Crystal & Case & Method & Remark & Result \\
\hline
amorphous GaZnO_x (Ga/Zn = 1/2) & O atom (bonded to 2 Ga and 2 Zn; to 1 Ga and 2 Zn without the defect; 2.84 Å from the defect) at interstitial H (charge -1; as H on metal; nearest metals Ga at 1.5 Å, Zn at 2.2 Å, Zn at 2.3 Å, Zn at 2.9 Å and Zn at 3.4 Å) & DFT-r2SCAN & not checked against measurements; a learned potential made the glass; usually not the lowest form at this charge; without the cell's charged background, about 0.2 eV higher per unit of positive charge; with the core hole its sign may differ & initial-state oxygen 1s core-electron binding energy minus its mean value in the film without defects 0.48 eV; change in the atom's initial-state O 1s binding energy on introducing the defect 0.53 eV \\
non-crystalline InGaZnO$_{4}$ & O atom (bonded to 1 In, 1 Ga and 1 Zn; 2.83 Å from the defect) at interstitial H (charge +1; as a hydroxyl; nearest metals Ga at 2.3 Å, Ga at 2.4 Å, Zn at 2.6 Å, Zn at 2.6 Å and Ga at 2.9 Å) & DFT-r2SCAN & not checked against measurements; a learned potential made the glass; without the cell's charged background, about 0.2 eV higher per unit of positive charge; with the core hole its sign may differ & initial-state oxygen 1s core-electron binding energy minus its mean value in the film without defects -0.33 eV; change in the atom's initial-state O 1s binding energy on introducing the defect 0.10 eV \\
a-In–Ga–Zn–O with cation ratio In:Ga:Zn = 1:1:2 & O atom (of a hydroxyl; neighbours Zn at 1.96 Å (which has 3 O), Zn at 1.96 Å (4 O), In at 2.44 Å (6 O); H at 0.997 Å; 1.0 Å from the defect) at an O vacancy holding two H (charge +2; as one H on metal and a hydroxyl; the missing O was bonded to 1 In and 3 Zn; nearest metals Zn at 2.0 Å, Zn at 2.0 Å, In at 2.1 Å, Zn at 2.4 Å and Zn at 3.6 Å) & DFT-r2SCAN & not checked against measurements; a learned potential made the glass; without the cell's charged background, about 0.2 eV higher per unit of positive charge; with the core hole its sign may differ & initial-state oxygen 1s core-electron binding energy minus its mean value in the film without defects 1.33 eV; change in the atom's initial-state O 1s binding energy on introducing the defect 1.31 eV \\
amorphous In-Ga oxide (In:Ga = 2:1) & O atom (bonded to 3 In and 1 Ga; to 2 In and 1 Ga without the defect; 2.54 Å from the defect) at an O vacancy holding two H (charge 0; as two H on metals; the missing O was bonded to 3 In and 1 Ga; nearest metals Ga at 1.9 Å, In at 2.2 Å, In at 2.3 Å, In at 2.5 Å and In at 3.4 Å) & DFT-r2SCAN & not checked against measurements; a learned potential made the glass; with the core hole its sign may differ & initial-state oxygen 1s core-electron binding energy minus its mean value in the film without defects -0.24 eV; change in the atom's initial-state O 1s binding energy on introducing the defect 0.12 eV \\
amorphous GaZnO_x (Ga/Zn = 2/1) & O atom (bonded to 1 Ga and 2 Zn; 3.91 Å from the defect) at interstitial H (charge -1; as H on metal; nearest metals Zn at 1.6 Å, Zn at 1.7 Å, Zn at 2.4 Å, Zn at 2.8 Å and Ga at 3.5 Å) & DFT-r2SCAN & not checked against measurements; a learned potential made the glass; usually not the lowest form at this charge; includes a lasting rearrangement of the glass; without the cell's charged background, about 0.2 eV higher per unit of positive charge; with the core hole its sign may differ & initial-state oxygen 1s core-electron binding energy minus its mean value in the film without defects -0.51 eV; change in the atom's initial-state O 1s binding energy on introducing the defect 0.10 eV \\
non-crystalline Ga$_{2}$O$_{3}$ & O atom (bonded to 3 Ga; 3.53 Å from the defect) at interstitial H (charge +1; as a hydroxyl; nearest metals Ga at 2.5 Å, Ga at 2.6 Å, Ga at 2.9 Å, Ga at 3.0 Å and Ga at 3.3 Å) & DFT-r2SCAN & not checked against measurements; a learned potential made the glass; without the cell's charged background, about 0.2 eV higher per unit of positive charge; with the core hole its sign may differ & initial-state oxygen 1s core-electron binding energy minus its mean value in the film without defects 0.21 eV; change in the atom's initial-state O 1s binding energy on introducing the defect 0.11 eV \\
amorphous InZnO_x (In/Zn = 1/1) & O atom (neighbours Zn at 1.97 Å (which has 3 O), In at 2.24 Å (5 O), In at 2.28 Å (6 O), In at 2.31 Å (5 O); 2.75 Å from the defect) at an O vacancy holding one H (charge +1; as H on metal; the missing O was bonded to 2 In and 1 Zn; nearest metals Zn at 1.9 Å, In at 1.9 Å, In at 2.1 Å, Zn at 3.4 Å and Zn at 3.5 Å) & DFT-r2SCAN & not checked against measurements; a learned potential made the glass; without the cell's charged background, about 0.2 eV higher per unit of positive charge; with the core hole its sign may differ & initial-state oxygen 1s core-electron binding energy minus its mean value in the film without defects 0.42 eV; change in the atom's initial-state O 1s binding energy on introducing the defect 0.40 eV \\
a-In–Ga–Zn–O with cation ratio In:Ga:Zn = 3:1:1 & O atom (bonded to 4 In; 3.44 Å from the defect) at interstitial H (charge -1; as a hydroxyl; nearest metals In at 2.5 Å, In at 2.6 Å, In at 2.7 Å, Zn at 2.8 Å and In at 2.8 Å) & DFT-r2SCAN & not checked against measurements; a learned potential made the glass; metals trap two of the electrons, and in HSE06 such forms are almost never as stable as charge +1; includes a lasting rearrangement of the glass; without the cell's charged background, about 0.2 eV higher per unit of positive charge; with the core hole its sign may differ & initial-state oxygen 1s core-electron binding energy minus its mean value in the film without defects -0.04 eV; change in the atom's initial-state O 1s binding energy on introducing the defect 0.17 eV \\
a-In–Ga–Zn–O with cation ratio In:Ga:Zn = 2:3:1 & O atom (bonded to 1 In, 1 Ga and 1 Zn; 3.63 Å from the defect) at interstitial H (charge +1; as a hydroxyl; nearest metals Ga at 2.6 Å, Zn at 2.6 Å, Ga at 2.6 Å, Ga at 2.9 Å and Ga at 3.3 Å) & DFT-r2SCAN & not checked against measurements; a learned potential made the glass; without the cell's charged background, about 0.2 eV higher per unit of positive charge; with the core hole its sign may differ & initial-state oxygen 1s core-electron binding energy minus its mean value in the film without defects -0.11 eV; change in the atom's initial-state O 1s binding energy on introducing the defect 0.05 eV \\
a-In–Ga–Zn–O with cation ratio In:Ga:Zn = 1:4:1 & O atom (bonded to 1 In and 2 Ga; 3.48 Å from the defect) at an O vacancy holding one H (charge +1; as H on metal; the missing O was bonded to 1 In and 2 Ga; nearest metals Ga at 1.9 Å, In at 2.5 Å, Ga at 2.9 Å, Ga at 2.9 Å and Ga at 3.3 Å) & DFT-r2SCAN & not checked against measurements; a learned potential made the glass; without the cell's charged background, about 0.2 eV higher per unit of positive charge; with the core hole its sign may differ & initial-state oxygen 1s core-electron binding energy minus its mean value in the film without defects 0.18 eV; change in the atom's initial-state O 1s binding energy on introducing the defect 0.04 eV \\
a-In–Ga–Zn–O with cation ratio In:Ga:Zn = 1:2:1 & O atom (bonded to 2 Ga and 1 Zn; 3.17 Å from the defect) at an O vacancy (charge +2; the missing O was bonded to 3 Ga; nearest metals Ga at 2.5 Å, Ga at 2.7 Å, Ga at 3.3 Å, Zn at 3.3 Å and Zn at 3.4 Å) & DFT-r2SCAN & not checked against measurements; a learned potential made the glass; includes a lasting rearrangement of the glass; without the cell's charged background, about 0.2 eV higher per unit of positive charge; with the core hole its sign may differ & initial-state oxygen 1s core-electron binding energy minus its mean value in the film without defects -0.59 eV; change in the atom's initial-state O 1s binding energy on introducing the defect -0.04 eV \\
a-In–Ga–Zn–O with cation ratio In:Ga:Zn = 3:2:1 & O atom (bonded to 2 In and 2 Ga; 3.06 Å from the defect) at interstitial H (charge +1; as a hydroxyl; nearest metals In at 2.4 Å, In at 2.6 Å, Ga at 2.6 Å, Ga at 2.6 Å and Zn at 2.7 Å) & DFT-r2SCAN & not checked against measurements; a learned potential made the glass; without the cell's charged background, about 0.2 eV higher per unit of positive charge; with the core hole its sign may differ & initial-state oxygen 1s core-electron binding energy minus its mean value in the film without defects 0.19 eV; change in the atom's initial-state O 1s binding energy on introducing the defect -0.01 eV \\
amorphous InGaO_x (In/Ga = 1/1) & O atom (bonded to 3 Ga; 1.45 Å from the defect) at an O vacancy (charge +2; the missing O was bonded to 1 In and 2 Ga; nearest metals Ga at 1.7 Å, Ga at 1.8 Å, In at 2.1 Å, Ga at 3.0 Å and Ga at 3.2 Å) & DFT-r2SCAN & not checked against measurements; a learned potential made the glass; without the cell's charged background, about 0.2 eV higher per unit of positive charge; with the core hole its sign may differ & initial-state oxygen 1s core-electron binding energy minus its mean value in the film without defects 0.17 eV; change in the atom's initial-state O 1s binding energy on introducing the defect 0.23 eV \\
amorphous In-Zn oxide (In:Zn = 2:1) & O atom (bonded to 3 In; 2.48 Å from the defect) at an O vacancy holding two H (charge +2; as one H on metal and a hydroxyl; the missing O was bonded to 2 In and 2 Zn; nearest metals In at 2.0 Å, Zn at 2.1 Å, In at 2.7 Å, Zn at 3.3 Å and Zn at 3.4 Å) & DFT-r2SCAN & not checked against measurements; a learned potential made the glass; without the cell's charged background, about 0.2 eV higher per unit of positive charge; with the core hole its sign may differ & initial-state oxygen 1s core-electron binding energy minus its mean value in the film without defects 0.23 eV; change in the atom's initial-state O 1s binding energy on introducing the defect 0.33 eV \\
a-In–Ga–Zn–O with cation ratio In:Ga:Zn = 10:1:1 & O atom (bonded to 2 In and 1 Ga; 2.73 Å from the defect) at interstitial H (charge -1; as H on metal; nearest metals In at 2.0 Å, In at 2.0 Å, In at 2.5 Å, In at 3.0 Å and Zn at 3.1 Å) & DFT-r2SCAN & not checked against measurements; a learned potential made the glass; usually not the lowest form at this charge; without the cell's charged background, about 0.2 eV higher per unit of positive charge; with the core hole its sign may differ & initial-state oxygen 1s core-electron binding energy minus its mean value in the film without defects -0.06 eV; change in the atom's initial-state O 1s binding energy on introducing the defect -0.11 eV \\
amorphous GaZnO_x (Ga/Zn = 5/1) & O vacancy (charge +2) & DFT-r2SCAN & not checked against measurements; a learned potential made the glass; without the cell's charged background, about 0.2 eV higher per unit of positive charge; with the core hole its sign may differ; some sites include a lasting rearrangement of the glass & initial-state ΔE$_{B}$(O 1s) (mean for the defect's O neighbors within 4 Å, referenced to the same atoms in the defect-free cell, averaged over 7 sites) 0.26 eV; minimum over 7 defect sites of the mean initial-state O 1s core-level binding-energy shift of O atoms within 4 Å of the defect, relative to the same atoms without the defect -0.06 eV; initial-state O 1s core-electron binding energy shift (ΔCEBE) from the same atoms in the defect-free host, averaged over O within 4 Å of the defect, maximum of 7 sites sampled 0.44 eV \\
a-In–Ga–Zn–O with cation ratio In:Ga:Zn = 2:2:1 & O atom (bonded to 3 Ga; 3.59 Å from the defect) at interstitial H (charge -1; as a hydroxyl; nearest metals Zn at 2.5 Å, Ga at 2.5 Å, In at 2.7 Å, Ga at 2.8 Å and Ga at 2.8 Å) & DFT-r2SCAN & not checked against measurements; a learned potential made the glass; metals trap two of the electrons, and in HSE06 such forms are almost never as stable as charge +1; without the cell's charged background, about 0.2 eV higher per unit of positive charge; with the core hole its sign may differ & initial-state oxygen 1s core-electron binding energy minus its mean value in the film without defects 0.59 eV; change in the atom's initial-state O 1s binding energy on introducing the defect 0.02 eV \\
a-In–Ga–Zn–O with cation ratio In:Ga:Zn = 5:1:6 & O atom (bonded to 2 In and 1 Zn; 3.32 Å from the defect) at interstitial H (charge -1; as H on metal; nearest metals Zn at 1.7 Å, Zn at 1.7 Å, Ga at 2.8 Å, Zn at 3.0 Å and In at 3.1 Å) & DFT-r2SCAN & not checked against measurements; a learned potential made the glass; usually not the lowest form at this charge; without the cell's charged background, about 0.2 eV higher per unit of positive charge; with the core hole its sign may differ & initial-state oxygen 1s core-electron binding energy minus its mean value in the film without defects -0.49 eV; change in the atom's initial-state O 1s binding energy on introducing the defect 0.07 eV \\
amorphous InZnO_x (In/Zn = 1/2) & O atom (bonded to 2 In and 2 Zn; 3.30 Å from the defect) at interstitial H (charge -1; as a hydroxyl; nearest metals In at 2.6 Å, Zn at 2.7 Å, In at 2.8 Å, Zn at 2.8 Å and Zn at 2.9 Å) & DFT-r2SCAN & not checked against measurements; a learned potential made the glass; metals trap two of the electrons, and in HSE06 such forms are almost never as stable as charge +1; includes a lasting rearrangement of the glass; without the cell's charged background, about 0.2 eV higher per unit of positive charge; with the core hole its sign may differ & initial-state oxygen 1s core-electron binding energy minus its mean value in the film without defects -0.20 eV; change in the atom's initial-state O 1s binding energy on introducing the defect -0.33 eV \\
amorphous In-Ga-Zn oxide (In:Ga:Zn = 4:1:1) & O atom (bonded to 1 In, 1 Ga and 2 Zn; to 1 In, 1 Ga and 1 Zn without the defect; 3.55 Å from the defect) at an O vacancy holding one H (charge -1; as H on metal; the missing O was bonded to 2 In and 1 Ga; nearest metals In at 1.7 Å, In at 1.8 Å, In at 2.1 Å, In at 3.0 Å and In at 3.6 Å) & DFT-r2SCAN & not checked against measurements; a learned potential made the glass; it may ionize in a larger cell; metals trap two of the electrons, and in HSE06 such forms are almost never as stable as charge +1; without the cell's charged background, about 0.2 eV higher per unit of positive charge; with the core hole its sign may differ & initial-state oxygen 1s core-electron binding energy minus its mean value in the film without defects 0.19 eV; change in the atom's initial-state O 1s binding energy on introducing the defect -0.10 eV \\
amorphous InZnO_x (In/Zn = 1/3) & O atom (bonded to 1 In and 3 Zn; 3.87 Å from the defect) at an O vacancy holding one H (charge +1; as H on metal; the missing O was bonded to 3 In and 1 Zn; nearest metals Zn at 2.0 Å, In at 2.1 Å, In at 2.2 Å, In at 2.7 Å and Zn at 2.8 Å) & DFT-r2SCAN & not checked against measurements; a learned potential made the glass; without the cell's charged background, about 0.2 eV higher per unit of positive charge; with the core hole its sign may differ & initial-state oxygen 1s core-electron binding energy minus its mean value in the film without defects 0.42 eV; change in the atom's initial-state O 1s binding energy on introducing the defect 0.00 eV \\